With r²SCAN, we obtain for Os on Hf's site in monoclinic HfO2 (space group P21/c) (net spin 2 μB at charge +2 and 3 μB at charge +1) (remark: a lower electronic state was found; the host also self-traps holes; such energies were too low in their lab check) a vertical absorption energy for exciting a valence band electron to the defect at charge +2 of 2.38 eV.